DFT results

According to HSE06, the (001) Cu₆Zn₅Ge surface in P2/m (film 19.1 angstroms in thickness) has a work function Φ of 4.7 eV.
According to r2SCAN, a neutral Te vacancy in Y10In3Te3 in P-62m (32-atom cell, from the pure elements) has an E_f of 4.3 eV.
At the rMS-RPBEl level, Mn₂Sb₂O₇ in Fd-3m (remark: not the ground state) shows a highest spin magnetic moment among all atomic sites of 4.608 μ_B.
According to r2SCAN, the neutral Hᵢ defect in USiS in P4/nmm (relative to the pure elements, supercell of 24 atoms) (remark: doubtful: it includes the strain energy of another functional's geometry) has an E_f of 0.0 eV.
According to r2SCAN, the neutral V_{Si} defect (site 3 of 4) in Sn₂GeSi₂ in P1 (30-site supercell) has a mean radial shift ⟨Δr⟩ of the defect's first neighbours (negative if inward) of -0.323 Å and a displacement d_max of the most displaced host atom of 0.494 Å.
At the LDA level, a neutral N interstitial in Ti4N in Cmmm (30-atom cell) shows an electronic DOS in a window of about ±0.4 eV centered on the Fermi energy of 0.876 states/eV per atom.
According to r2SCAN, the Re_{Mo} defect in TiMoSi in Pnma (1 of 8 replaced) has an energy of substitution of 0.0 eV.
According to HSE06, the neutral Cu_{Ru} defect (site 2 of 2) in Ru₂Ni₃CuAl₆ in P4mm (relative to the pure elements, supercell of 48 atoms) (remark: doubtful: it includes the strain energy of another functional's geometry) has an E_f of 0.7 eV.